NH adsorbed on Co/Si-terminated CoSi(100), 1.17 nm² cell | r²SCAN+rVV10//rev-vdW-DF2 (remark: not checked against measurements; the slab's lower magnetic state isn't used) | average formation energy per adsorbed species at 0.9 per square nanometre, relative to NH₃ and H₂ in the gas phase -0.09 eV | average formation energy per adsorbed species at 3.4 per square nanometre, relative to NH₃ and H₂ in the gas phase -0.02 eV | average formation energy per adsorbed species at 5.1 per square nanometre, relative to NH₃ and H₂ in the gas phase 0.00 eV | average formation energy per adsorbed species at 6.8 per square nanometre, relative to NH₃ and H₂ in the gas phase 0.03 eV | average formation energy per adsorbed species at 10.2 per square nanometre, relative to NH₃ and H₂ in the gas phase 0.12 eV
an adlayer of SiCl on Si-terminated NbSi2(10-12), 1.53 nm² cell | r²SCAN+rVV10//rev-vdW-DF2 (remark: not checked against measurements; the surface itself rearranges; at best metastable in rev-vdW-DF2) | mean formation energy per adsorbate at 11.1 per nm², referenced to SiH₄(g), HCl(g) and H₂(g) -0.93 eV